Compound & Case & Method & Remark & Result \\
\hline
bare Ru(0001) & one impact of a neutral 35 eV Ar atom, incident along the normal, on a line that passes 0.77 Å from Ru at the top and 1.30 Å from Ru 2.0 Å below the top, slab at 0 K, depths below the host's highest atom, negative above it & r2SCAN molecular dynamics & one trajectory, not a mean & PE gain (t = 1 fs) -0.03 eV; PE gain (t = 6 fs) -0.02 eV; PE gain (t = 11 fs) 0.16 eV; PE gain (t = 16 fs) 1.34 eV; PE gain (t = 21.4 fs) 10.51 eV; PE gain (t = 25.3 fs) 20.91 eV \\
amorphous HfO$_{2}$ with 6.7 OH per nm², then with OH replaced by Br at 6.7 per nm² & recoil ejection of HfBr3 from the surface, 10.58 eV outward normal kick, whole HfBr$_{3}$ moiety with shared ligands, anchored by 2 Hf-O and 1 Br-Hf bonds, Hf 2.07 Å below the highest atom, 1.19 nm² cell, 0 K, 1 trajectory & r2SCAN molecular dynamics & a learned potential made the glass & PE gain (t = 26.04 fs) 1.39 eV; PE gain (t = 50.04 fs) 2.63 eV; PE gain (t = 80.04 fs) 3.91 eV; PE gain (t = 113.04 fs) 4.98 eV; PE gain (t = 149.04 fs) 5.67 eV; PE gain (t = 191.04 fs) 6.57 eV \\
Cl-covered Cu(111) (9.1 Cl nm⁻², added to the bare surface) & one impact of a neutral 15 eV Ar atom, impinging along the normal, 0.1 Å off the middle of the widest gap between top atoms, lateral distances 0.09 Å to Cu sitting 0.5 Å below the top and 1.39 Å to Cu sitting 2.5 Å below the top, 0 K slab, depths referenced to the host's top atom (positive below, negative above) & r2SCAN molecular dynamics & one trajectory, not a mean & PE gain (t = 1.3 fs) -0.06 eV; PE gain (t = 8.9 fs) -0.03 eV; PE gain (t = 16.6 fs) 0.16 eV; PE gain (t = 24.3 fs) 1.10 eV; PE gain (t = 34.9 fs) 10.26 eV; PE gain (t = 60.2 fs) 6.47 eV \\
clean Mo(110) + 3.6 Cl/nm² & recoil ejection of MoCl from the surface, single trajectory, E$_{recoil}$ = 9.604 eV, whole-group kick of MoCl (shared ligands counted) outward along the surface normal, 10 Mo-Mo + 2 Cl-Mo anchoring bonds, Mo depth 1.92 Å below the highest atom, 0.84 nm² cell at 0 K & r2SCAN molecular dynamics & - & PE gain (t = 15.01 fs) 1.21 eV; PE gain (t = 30.72 fs) 2.76 eV; PE gain (t = 48.08 fs) 4.09 eV; PE gain (t = 64.49 fs) 5.14 eV; PE gain (t = 86.3 fs) 6.08 eV; PE gain (t = 113.36 fs) 7.16 eV \\
Si(100)-(2×1), with one Cl on each dimer atom, then modified (Cl replaced by F: 0.8 per nm²) & recoil ejection of SiF from the surface, kick along the outward normal to the group SiF as a whole, which has 3 Si-Si bonds to the surface and whose Si lies 1.95 Å below the highest atom, 1.18 nm² cell at 0 K, one trajectory after a recoil of 8.288 eV & r2SCAN molecular dynamics & - & PE gain (t = 9.09 fs) 1.00 eV; PE gain (t = 19.07 fs) 2.98 eV; PE gain (t = 31.17 fs) 4.70 eV; PE gain (t = 46.39 fs) 5.28 eV; PE gain (t = 64.98 fs) 5.75 eV; PE gain (t = 82.83 fs) 6.13 eV \\
1L MoS$_{2}$ + 11.5 O nm⁻² & recoil ejection of SO2 from the surface, one run with SO$_{2}$ recoiling as a unit at an initial 2.747 eV along the outward normal, bound to the surface by 2 S–O bonds, its S starting 3.55 Å below the uppermost atom, 1.40 nm² supercell at 0 K & r2SCAN molecular dynamics & may be off, as the trajectory didn't conserve energy well & PE gain (t = 377.03 fs) 1.99 eV \\
bare TiN(100) modified by O replacing N (5.6 per square nanometre) & recoil ejection of Ti from the surface, out-of-plane outward kick to Ti, recoil energy 7.839 eV, surface bonds 3 Ti-N and 2 Ti-O, 0.27 Å below the highest atom, 0.71 nm² cell, T 0 K, one MD run & r2SCAN molecular dynamics & - & PE gain (t = 9.51 fs) 0.93 eV; PE gain (t = 20.18 fs) 2.27 eV; PE gain (t = 32.49 fs) 3.77 eV; PE gain (t = 44.83 fs) 4.85 eV; PE gain (t = 61.64 fs) 5.61 eV; PE gain (t = 84.1 fs) 6.36 eV \\
clean Si$_{0.5}$Ge$_{0.5}$(100)-p(2×2) surface with buckled dimers & one impact of a neutral 5 eV H atom, at normal incidence, aim 0.1 Å from the highest Si, passing 0.10 Å from Si at depth 0.9 Å and 1.97 Å from Ge at depth 3.1 Å, slab at T = 0 K, depths relative to the highest host atom (positive below, negative above) & r2SCAN molecular dynamics & one trajectory, not a mean & PE gain (t = 11 fs) -0.83 eV; PE gain (t = 13 fs) -0.18 eV; PE gain (t = 54.2 fs) 0.31 eV \\
pristine (110) facet of InP & recoil ejection of P from the surface, P atom 0.01 Å below the topmost atom, with 3 P-In bonds to the surface, 6.791 eV recoil along the outward surface normal, 1.47 nm² cell, 0 K, single trajectory & r2SCAN molecular dynamics & - & PE gain (t = 100.95 fs) 5.24 eV \\
restructured bare β-Si$_{3}$N$_{4}$(0001) surface & one impact of a neutral 50 eV Ar atom, normally incident, aimed 1.78 Å from N at depth 0.8 Å and 0.46 Å from Si at depth 1.9 Å, substrate temperature 0 K, depths relative to the highest substrate atom, negative above it & r2SCAN molecular dynamics & one trajectory, not a mean & PE gain (t = 217.5 fs) 10.35 eV; PE gain (t = 260.1 fs) 9.66 eV \\
initially bare amorphous InGaZnO4, then modified (added HBr: 0.9 per nm²) & recoil ejection of Br from the surface, kick along the outward normal to the Br atom, which has 2 Br-Zn bonds to the surface and is outermost, 1.16 nm² cell at 0 K, one trajectory after a recoil of 4.507 eV & r2SCAN molecular dynamics & the fragment may still share charge with the slab where its flight was stopped; a learned potential made the glass & PE gain (t = 16.3 fs) 0.60 eV; PE gain (t = 34.3 fs) 1.55 eV; PE gain (t = 53.8 fs) 2.34 eV; PE gain (t = 77.8 fs) 2.97 eV; PE gain (t = 107.8 fs) 3.28 eV \\
MgO(100) with each replaced O exchanged for 2 F, 2.8 per nm², starting from the bare surface & recoil ejection of Mg from the surface, T = 0 K, cell area A = 1.41 nm², E$_{recoil}$ = 16.22 eV, outward and ⊥ surface, outermost Mg bound to 4 substrate F atoms, single trajectory & r2SCAN molecular dynamics & - & PE gain (t = 4.79 fs) 0.73 eV; PE gain (t = 9.8 fs) 3.01 eV; PE gain (t = 14.41 fs) 5.64 eV; PE gain (t = 20.87 fs) 8.65 eV; PE gain (t = 28.7 fs) 10.52 eV; PE gain (t = 36.25 fs) 11.47 eV \\
reconstructed F-terminated a-SiO$_{2}$ surface & one impact of a neutral 50 eV Ar atom, normally incident, aimed 0.56 Å from F at depth 1.4 Å and 0.92 Å from Si at depth 2.3 Å, substrate temperature 0 K, depths relative to the highest substrate atom, negative above it & r2SCAN molecular dynamics & one trajectory, not a mean; a learned potential made the glass & PE gain (t = 0.8 fs) -0.02 eV; PE gain (t = 5 fs) 0.14 eV; PE gain (t = 9.2 fs) 2.02 eV; PE gain (t = 13.7 fs) 12.19 eV; PE gain (t = 15.7 fs) 15.85 eV; PE gain (t = 19.9 fs) 10.21 eV \\